DFT results

Within r2SCAN on r2SCAN+rVV10 geometries, a Hf atom (in C6H17HfN2; bonded to H and 2 N, and to 2 O of the surface) of the adsorbed product of the step O-Hf(NEtMe)3* → O-HfH(NEtMe)2* + MeN=CHMe (earlier: Hf(NEtMe)4 binds at O-H and loses NEtMe as HNEtMe) on hydroxylated m-HfO2(-111) slab with 2.3 singly coordinated and 2.3 bridge-bonded OH groups per nm² of surface (coverage 0.76 per nm²) (remark: the product may have lower forms) is found to have a Bader charge of Hf (ground state) of 2.36 e, a Bader charge of Hf (with the core hole, counting its charge) of 2.38 e and an adsorbate's gain of Bader electrons with the core hole (which overstates the charge transfer) of 0.41.
Within r2SCAN on r2SCAN+rVV10 geometries, a Hf atom (in C7H12HfNO2; bonded to 2 O, N and 5 C, and to O of the surface) of the adsorbed product of the step O-Hf(C5H5)(NMe2)2* + H2O2 → O-Hf(C5H5)(NMe2)(OOH)* + HNMe2 (earlier: HfCp(NMe2)3 binds at O-H and loses NMe2 as HNMe2) on α-cristobalite SiO2(101) with 4.9 single silanols per nm² (coverage 0.61 per nm²) (remark: the product may have lower forms) is found to have a Bader charge of Hf (ground state) of 2.40 e, a Bader charge of Hf (with the core hole, counting its charge) of 2.41 e and an adsorbate's gain of Bader electrons with the core hole (which overstates the charge transfer) of 0.20.
Within r2SCAN on r2SCAN+rVV10 geometries, a Hf atom (in C11H13Hf; bonded to 11 C, and to O of the surface) of reacted HfCp2Me2 (split into C11H13Hf (on O) and CH3 (on Ru)) on Ru(0001) slab with an ordered (2×2) overlayer of O adatoms in threefold hcp positions (¼ monolayer) (coverage 0.99 per nm²) (remark: other products may be lower) is found to have a Bader charge of Hf (ground state) of 2.17 e, a Bader charge of Hf (with the core hole, counting its charge) of 1.98 e and an adsorbate's gain of Bader electrons with the core hole (which overstates the charge transfer) of 0.75.